Computed values

At the HSE06 on r²SCAN geometries level, the Frank partial at the edge of a vacancy-type faulted loop in cubic SiC [F-43m, no. 216] (1/3⟨111⟩ partial dislocation, line along ⟨110⟩, fault in the (111) plane, core configuration of lowest energy found, periodic dipoles with 13 Å between cores) (remark: this method missed its lab check; the cell has little or no gap, so it may not be converged) shows a highest occupied electronic state of the two cores, referenced to the bulk valence band edge (bulk Eg = 2.23 eV) of 1.95 eV and a lowest unoccupied state above the bulk valence band maximum, over both dislocation cores, for a bulk band gap of 2.23 eV of 2.28 eV.

At the rev-vdW-DF2//r²SCAN+rVV10 level, the reaction SiH2Cl2(g) → SiHCl2* + H* (dissociative adsorption; SiHCl2 goes to the Ge atom and H to the Si atom) at the two atoms of one dimer (bare Ge and bare Si) on clean Ge(001)-2×1 (2.56 nm² cell) (remark: r2SCAN+rVV10 missed its lab check on barriers) shows an energy barrier measured from the adsorbed state of 0.50 eV, a transition state energy with respect to the isolated reactants of 0.07 eV, an Ea,rev of 1.79 eV and an overall energy barrier (largest rise from any state to a later one) of 0.50 eV.

At the PBE0-D3(BJ) level, the gas-phase reaction Ni(nacnac)2 → Ni(nacnac) + nacnac (nacnac: N,N'-dimethyl-2,4-pentanediiminato) shows a R(Ni-N_LG) in the reactant, LG = leaving group of 1.960 angstrom, an overall Wiberg-Mayer bond order between the leaving ligand and the rest of the complex of 0.72, a total Bader charge of the departing ligand in the reactant complex of -0.57 e and an electronic dissociation energy to unrelaxed fragments of 441 kJ/mol.

At the HSE06 (relaxed in HSE06) level, interstitial H in amorphous In-Ga-Zn oxide (In:Ga:Zn = 5:1:6) (24 sampled sites that can trap electrons, Fermi level at the conduction band minimum) (remark: a learned potential made the glass) shows a fraction of sites with thermodynamically stable charge state +1 of 100 %.

According to transition-state theory on r²SCAN+rVV10, the reaction H* + H* → H2(g) (recombinative desorption) at neighbouring atoms of two dimers in one row (Si-H and Si-H) on otherwise bare Si(001)-2×1 with one Sn atom in the nearest like top site that isn't bonded to the site (in-plane supercell area 2.36 nm²) (remark: this method missed its lab check on barriers; a bare dimer is flat rather than buckled in some state) has a log10[k(400 °C)/s⁻¹] of -2.4, a log10[k(600 °C)/s⁻¹] of 1.4, a log10[k(800 °C)/s⁻¹] of 3.8 and a log10[k(1000 °C)/s⁻¹] of 5.4.

According to r2SCAN, Al on Sn's site in rutile SnO2 [P42/mnm] has a Q_Bader(Al), q = +1 of 2.60 e, a Q_Bader(Al), q = 0 of 2.61 e and a Q_Bader(Al), q = -1 of 2.60 e.

According to r²SCAN+rVV10, polar orthorhombic (Pca21) Hf0.5Zr0.5O2 with Gd on 12.5% of the cation sites and Ta on 12.5% of the cation sites (unstressed, disorder represented by a single Hf12Zr12Gd4Ta4O64 quasirandom cell) has a ρ of 8.556 g/cm3 and an effective frequency of the polar phonons of 292 cm^-1.

At the optB88-vdW//rev-vdW-DF2 level, the dissociation of adsorbed Mo(CO)5 into adsorbed Mo(CO)4 and CO on the Si-terminated Mo3Si(110) surface (remark: the same calculation in rev-vdW-DF2 missed its lab check; a bond is so stretched that an adsorbate may be little more than its pieces; the saddle is mainly another motion than the bond's breaking) shows a reaction barrier measured from the adsorbed reactant of 0.21 eV.

According to r2SCAN, a Zn atom (bonded to 3 O; 3.46 Å from the defect) at an O vacancy holding one H (charge +1; as H on metal; the missing O was bonded to 1 In, 1 Ga and 2 Zn; nearest metals In at 2.0 Å, Zn at 2.3 Å, Zn at 2.4 Å, Ga at 2.7 Å and Zn at 3.5 Å) in amorphous In-Ga-Zn oxide (In:Ga:Zn = 1:1:2) (remark: such values missed their lab check; a learned potential made the glass; includes a lasting rearrangement of the glass) has a C_Q(⁶⁷Zn) of 49.9 MHz and an EFG asymmetry parameter η of 0.58.

According to r²SCAN+rVV10, a gain peak (mostly the N-H stretch of hydrogen-bonded NH bonded to two Si; the lower in wavenumber of 2 such) in the infrared difference spectrum (after less before, reacting groups only, field normal to the surface, 20 cm-1 line width) of the step N-H* + SiH2I2 → N-SiH2I* + HI on β-Si3N4(0001) with 6.0 NH2 and 6.0 NH per nm² (1.5 nm² cell) (remark: not checked against measurements; the product may have lower forms) has an infrared intensity per cell of a single line as high as the gain peak of 84 km/mol.

According to PBE0-D3(BJ)//ωB97X-D3(BJ), gaseous AlOCl2 (name: dichlorooxoaluminium) (remark: not checked against measurements) has a vertical IE of 11.62 eV, an ionization energy (adiabatic, cation rearranged) of 10.27 eV, a vertical electron affinity (VEA) of 2.95 eV, an adiabatic electron affinity (AEA) of 3.45 eV and a vertical electron detachment energy of the anion of 3.93 eV.

At the transition-state theory on ωB97M-V//r²SCAN+rVV10 level, MoO2Cl2 adsorbed on a full inhibitor layer of trimethoxy(propyl)silane (bound by Si(nPr)(OMe)3 + H* → SiC5H13O2* + CH4O; 2.3 per nm²) on hydroxylated monoclinic ZrO2(-111), with 4.5 bridging OH per nm² (1.33 nm² cell, gas at 10 Pa) (remark: not checked against measurements; with estimated vibrations) shows a log10 of the equilibrium fractional coverage of the molecular (non-dissociated) precursor state at 400 °C, ignoring its reactions of -10.2.

At the r²SCAN-D4/SMD//B3LYP-D4 level, the aqueous-phase H3O⁺-promoted hydrolysis of the Si–O linkage in SiF3-OH (with 3 extra explicit water molecules and 1 M etchant, via an associative route) (remark: this method missed its lab check; the change with temperature is unreliable; probably too high, as the hydronium must stay beside the bond) shows a lg(k/s⁻¹) per bond from Eyring theory at 80 °C and c(etchant) = 1 mol/L of 2.0 and a lg(k/s⁻¹) per bond from Eyring theory at 160 °C and c(etchant) = 1 mol/L of 1.9.

At the ωB97M-V/C-PCM//B3LYP-D4 with no outer waters and a literature proton hydration energy level, the aqueous equilibrium [In(C2H8N2)(H2O)4]³⁺ ⇌ [In(C2H8N2)(OH)(H2O)3]²⁺ + H⁺ (ligand, in any protonation state: ethylenediamine) (remark: the same calculation in ωB97M-V/SMD missed its lab check) shows a pKa value at 25 °C of -6.1.

According to HSE06, wurtzite GaN containing 33.3 at.% lutetium relative to total cations (unstressed, disorder represented by a single Ga32Lu16N48 quasirandom cell) (remark: not checked against measurements) has an ε⊥(0) relative to c at fixed strain of 10.16 and a static relative permittivity εr along c at constant strain of 12.75.

According to r2SCAN, interstitial copper at an intrinsic stacking fault on the (111) plane of cubic AlAs [F-43m, no. 216] (charge state +1) (remark: not checked against measurements) has a minimum segregation energy over sites in the planar fault, for the side of the polar fault on which the defect has the lower energy, negative if bound to the fault of 0.077 eV and a dopant segregation energy at the most favorable site near the fault, taken from the side of the polar fault with the lower dopant energy, negative values meaning segregation is favored of -0.004 eV.

At the r²SCAN+rVV10 level, the etch step (*AsF)(*F)GaF2 → the surface without it + GaF3(g) (GaF3 leaving; once the site has reacted with 3 F2) on bare GaAs(110) (1.35 nm² cell) (remark: the saddle covers only part of the step) shows a TS Bader partial charge on the reacting As atom of 0.13 e and a TS Bader partial charge on the reacting F atom of -0.76 e.

At the HSE06 level, a substitutional Cu impurity at the Hf site (CuHf) in monoclinic HfZrO4 [Pc, no. 7] (polar orthorhombic phase, Hf and Zr in alternate (001) planes, charge -1, spin 1, about C1 symmetry, nucleus: O with 1 Cu at 1.93 Å and 2 Zr at 2.04 to 2.16 Å, 1.93 Å from the atom with the most spin) shows a Fermi contact hyperfine coupling a_iso of ¹⁷O of -30.4 MHz, a ¹⁷O dipolar hyperfine coupling T (A∥ = a_iso + 2T) of -22.5 MHz, a nuclear quadrupole coupling constant of ¹⁷O of -6.51 MHz, an EFG asymmetry parameter η of 0.39, an atomic spin population (Voronoi partitioning) of 0.266 electrons and a s-projected spin magnetization within the atom's PAW sphere of 0.009 electrons.

According to HSE06//r²SCAN+rVV10, clean α-MoO3(010) (1.29 nm² slab cell) (remark: the slab may be too thin) has a vacuum-referenced VBM of the slab's upper half of -9.62 eV and a conduction band edge of the slab's upper half on the absolute (vacuum) scale of -6.35 eV.

According to PBEsol ΔSCF on r²SCAN+rVV10 geometries, an N atom (in C4H12N2Ti; bonded to 2 C and Ti, and to Ru of the surface) of the adsorbed product of the step Ti(NMe2)3* → Ti(NMe2)2* + NMe2* (earlier: Ti(NMe2)4 dissociates at its bond to NMe2) on pristine Ru(0001) (coverage = 0.99/nm2) (remark: its lab check passed, but had no case like this; the product may have lower forms) has a BE(N 1s) relative to the Fermi edge with single-line experimental calibration of 398.51 eV.

According to r²SCAN ΔSCF on r²SCAN+rVV10 geometries, a surface Si atom (bonded to 2 H and 2 Si; 0.1 Å above the adsorbate-free surface's top heavy atom) beside reacted F2 (split into 2 × F (on Si)) on H-covered Si(100)-p(2×1) with all dimers doubly occupied (one H per dimer Si) (coverage = 0.85/nm2) (remark: other products may be lower) has a Si 2p3/2 core-electron binding energy (CEBE) from the adsorbate-free substrate's vacuum level on a scale anchored to one measured line of 104.21 eV, a Si 2p3/2 chemical shift referenced to the substrate's own Si 2p3/2 line of 0.36 eV, an initial-state component of the Si 2p3/2 binding energy shift with respect to the substrate line of -0.19 eV and a Si 2p3/2 core-level shift from the substrate line (final-state part only) of 0.55 eV.

At the rev-vdW-DF2 level, an ordered monolayer of the thiol C18H38S (R-SH → RS* + ½ H2, R = octadecyl) on pristine Mo(110) (1-molecule cell, 4.77 molecules/nm²) shows a number of gauche defects in the tails of 0 per cell, an average number of bonds anchoring the adsorbate to the surface of 3 per molecule and a mean molecule–substrate sulfur–molybdenum bond distance of 2.48 angstrom.

At the PBEsol level, wurtzite-type AlN with indium on 8.33% of the cation sites, filling adjoining basal planes sequentially (stress: 0, cell: Al44In4N48, polarization switching: homogeneous, path: via layered hexagonal) (remark: not checked against measurements) shows a switching barrier Eb of 239.9 meV per formula unit, an energy of the polarization-reversed state with respect to the starting state, for a fixed dopant arrangement of 0.0 meV per formula unit and a spontaneous polarisation along c, taken as half the switched charge of 132.3 μC cm⁻².

According to transition-state theory on rev-vdW-DF2//r²SCAN+rVV10, the etch step (*NH)2(*O)SiF + HCl(g) → (*NH)2SiClF + *OH (HCl breaking the Si-O back bond; NH in place of two of the site's O neighbours) on hydroxylated (101) face of α-cristobalite (SiO2) bearing 4.9 Q³ silanols per nm² (A_cell = 1.63 nm²) (remark: r2SCAN+rVV10 missed its lab check on barriers) has a log10 of the forward rate per vacant site (s⁻¹) from the gas at a reactant partial pressure of 1 Torr and 25 °C of -24.1, a log10 of the forward rate per vacant site (s⁻¹) from the gas at a reactant partial pressure of 1 Torr and 250 °C of -12.8, a log10 of the forward rate per vacant site (s⁻¹) from the gas at a reactant partial pressure of 1 Torr and 600 °C of -6.8, a base-10 logarithm of the first-order rate constant in s⁻¹ for reaction of the adsorbed reactant at 25 °C of -21.7, a base-10 logarithm of the first-order rate constant in s⁻¹ for reaction of the adsorbed reactant at 250 °C of -7.3 and a base-10 logarithm of the first-order rate constant in s⁻¹ for reaction of the adsorbed reactant at 600 °C of 0.4.

According to PBE0-D3(BJ)//ωB97X-D3(BJ), the gas-phase ion-pair formation e⁻ + RhMe(CO)2 → RhMe(CO)⁻ + CO⁺ + e⁻ (remark: not checked against measurements) has a thermochemical threshold at 0 K of 14.26 eV.

According to transition-state theory on r²SCAN+rVV10, MoO2Cl2 adsorbed on a full inhibitor layer of (dimethylamino)trimethylsilane (bound by SiMe3(NMe2) → SiC5H14N* + ½ H2; 2.0 per nm²) on bare Co(0001) (1.47 nm² cell, gas at 10 Pa) (remark: not checked against measurements; with estimated vibrations) has a log10 of the equilibrium fractional coverage of the molecular (non-dissociated) precursor state at 400 °C, ignoring its reactions of 0.0.

At the HSE06 level, the complex formed by a vacancy on the Ga sublattice and a substitutional F impurity at the O site (VGa–FO) in β-Ga2O3 [C2/m, no. 12] (charge -1, spin 1/2, on the Ga site with 4 O at a mean 1.84 Å and the O site with 3 Ga at a mean 1.91 Å, about Cs symmetry, nucleus: Ga with 4 O at 1.83 to 1.87 Å, 3.23 Å from the atom with the most spin, mean of 2 alike) shows a CQ(⁶⁹Ga) of 15.7 MHz, an EFG asymmetry parameter η of 0.60 and an atomic spin population (Voronoi partitioning) of -0.001 electrons.

According to HSE06, hexagonal In2Bi [P63/mmc, no. 194] (DFT-r2SCAN optimised crystal structure) (remark: without dispersion, so weakly bound layers or chains may lie too far apart) has a ballistic-limit conductance per cross-sectional area, current crossing the (0001) plane of 0.520 ×10¹⁵ S/m², a ballistic-limit conductance per cross-sectional area, current crossing the (10-10) plane of 0.524 ×10¹⁵ S/m², a ballistic-limit conductance per cross-sectional area, current crossing the (11-20) plane of 0.550 ×10¹⁵ S/m² and a ballistic-limit conductance per cross-sectional area, current crossing the (10-11) plane of 0.564 ×10¹⁵ S/m².

At the HSE06 on r²SCAN geometries level, an O atom (bonded to 1 In and 3 Zn; 3.44 Å from the defect) at interstitial H (charge -1; as a hydroxyl; nearest metals Zn at 2.2 Å, Zn at 2.3 Å, Zn at 2.4 Å, Zn at 2.6 Å and In at 2.8 Å) in amorphous indium-zinc oxide (1:3 In:Zn) (remark: such values missed their lab check; a learned potential made the glass; it may ionize in a larger cell; metals trap two of the electrons, and in HSE06 such forms are almost never as stable as charge +1) shows a C_Q (e²qQ/h) of ¹⁷O of 2.75 MHz.

At the RPBE on r²SCAN+rVV10 geometries level, the short-circuited TiN(111)/Pca2_1-Hf0.5Zr0.5O2(001)/TiN(111) heterostructure with each electrode terminated by its Ti plane (8 cation planes thick, ordered alloy, rock-salt TiN strained to fit the film, abrupt single-domain model, polarization counted from cubic fluorite, with 1/2 N added for each outermost cation at its top interface) (remark: not checked against measurements) shows a ΔE (Pup state minus P_down state) of -0.03 J m⁻².

According to scalar-relativistic Hartree-Fock, the Kr + Os system (two neutral atoms in free space) (lowest-energy electronic solution found, vs. two non-interacting atoms) (remark: not checked against measurements; lacks spin-orbit coupling, which matters here) has a potential energy of interaction with the atoms 1.1 Å apart of 148.5 eV, a potential energy of interaction with the atoms 1.2 Å apart of 96.78 eV, a potential energy of interaction with the atoms 1.3 Å apart of 64.25 eV, a potential energy of interaction with the atoms 1.4 Å apart of 43.38 eV, a potential energy of interaction with the atoms 1.5 Å apart of 29.77 eV and a potential energy of interaction with the atoms 1.6 Å apart of 20.66 eV.

According to ωB97M-V//ωB97X-D3(BJ), I atom loss from gaseous RuI2(CO)3 to form RuI(CO)3 (remark: not checked against measurements) has a dissociation energy at 0 K of 1.85 eV.